{"compound": "rubidium hydride (RbH)", "space_group": "Pm-3m, no. 221", "system": "neutral Rb vacancy (V_Rb), 32-atom supercell", "method": "r2SCAN meta-GGA", "average outward displacement of the defect's nearest neighbors [angstrom]": 0.146, "largest displacement magnitude among host-lattice atoms [angstrom]": 0.305}